Within at 0 K, r²SCAN, potassium vanadium tungsten oxide (KVW₃O₁₂) (P1) is found to have a largest component of the clamped Pockels tensor of 26.84 pm/V, a clamped (n³r)_max of 267.9 pm/V and a maximum clamped n³r/ε (ε along the applied field) of 8.45 pm/V.
Within r²SCAN, Cs₂(HF₂)Br (P4/mmm) is found to have a magnetic moment per atom of 0.00 μB per atom.
Within r²SCAN+rVV10, aluminum boride (AlB) (P6₃/mmc) is found to have a magnetic moment per atom of 0.00 μB per atom.
ZrPtSi (F-43m) (temperature: 300) was studied in r²SCAN, where its highest principal lattice thermal conductivity (LTC) at 300 K from an r2SCAN phonon BTE calculation equals 15.17 W m-1 K-1, its κ_lat along the lowest-conductivity axis (T = 300 K, BTE, r²SCAN) equals 15.17 W m-1 K-1, its max-to-min anisotropy ratio of the phonon thermal conductivity at 300 K from r²SCAN BTE calculations equals 1.00, its average LTC at 300 K excluding isotope scattering, from r2SCAN Boltzmann transport calculations equals 15.52 W m-1 K-1, its average frequency-normalised phonon linewidth at 300 K (Boltzmann transport, r2SCAN) equals 0.7 % and its wave-like tunneling fraction of the lattice thermal conductivity at 300 K from the Boltzmann transport equation with r2SCAN equals 1 %.
SrZnAsH (P3m1) was studied in HSE, where its magnetic moment per atom equals 0.00 μB per atom.
rubidium lithium scandium fluoride (Rb₂LiScF₆) (Fm3̄m) was studied in HSE, where its calculated minimum direct band gap equals 9.39 eV.
Within r²SCAN, VMoO₅(OH) (Cm) is found to have a volume per atom of 12.7 A^3/atom.
ordered In₀.₅Ga₀.₅Te (Pm) was studied in HSE06+D3, where its formation energy per atom equals -0.37 eV per atom.